TiMnN2 (No. 122), (111) surface by r2SCAN (remark: may be polar) → surface energy 2.08 J/m2
GaSiCN (R3m) by r2SCAN → formation energy -0.52 eV/atom